Computed values

Cd5S3SeTe (R3m) was studied in DFT-r2SCAN (remark: doubtful: the gap is so narrow that the bands may be inverted), where its hole effective mass mh* harmonically averaged over directions equals 0.275 m0.
Within MACE-MPA-0 (machine-learned potential), NaSnAs (R3m) is found to have a Voigt–Reuss–Hill shear modulus of 15.50 GPa, an E_Hill of 39.57 GPa, a c11 of 58.01 GPa, a c12 of 16.84 GPa, a c13 of 15.35 GPa and a c33 of 54.52 GPa.
Within PBEsol+DMFT, Ba2CoAgC (P4/mmm) (at 1.5 gigapascals) is found to have a highest long-lived on-site d-electron moment in the paramagnetic (PM) phase of 0.646 Bohr magnetons, a largest instantaneous d-electron local moment of 1.479 Bohr magnetons and a quasiparticle mass renormalization of 1.678.
Rb2CdCl2Br2 (I4/mmm) was studied in WC (remark: without LO-TO splitting), where its ω_max(Γ) equals 241 1/cm.
GaAl2PAs2 (I-4m2) (-2% uniaxial strain along [001]) was studied in DFT-r2SCAN, where its softest optical mode frequency at q = 0 (negative if unstable) equals 96.50 1/cm, its average lattice thermal conductivity at 300 K equals 36.65 W/(m K), its 300 K lattice thermal conductivity (LTC) transverse to the c axis equals 41.47 W/(m K) and its mean κ_lat of the monoisotopic crystal at T = 300 K equals 37.24 W/(m K).
Within TPSSh, GaAlN2 (R-3m) is found to have a calculated band-gap energy of 3.39 eV.
MoNiAl (Imma) was studied in SOGGA, where its near-Fermi-level density of states (DOS, window half-width ≈ 0.2 eV) equals 0.568 states/eV per atom.
YMn2GeSi (I4mm) was studied in PET-OMat-S (machine-learned potential) (remark: without LO-TO splitting), where its ω_max(Γ) equals 377 1/cm.
Mo2Ru3Ni (P-6m2) was studied in DFT-PBEsol, where its near-Fermi-level density of states (DOS, window half-width ≈ 0.2 eV) equals 1.147 states/eV per atom, its spin polarization near the Fermi level equals -9.58 % and its largest on-site spin moment equals 0.232 Bohr magnetons.
La2SbTe (R-3m) was studied in r²SCAN+SOC, where its formation energy per atom equals -1.73 eV/atom.
ScZrNi2 (Fm-3m) was studied in SevenNet-l3i5 (machine-learned potential), where its formation energy per atom equals -0.45 eV/atom.
FeSi-type MnSi was studied in DFT-HSE06, where its magnetic moment equals 1.28 Bohr magnetons per atom. In experiments on it, the saturation moment per atom is 0.2 μB (magnetization measurement).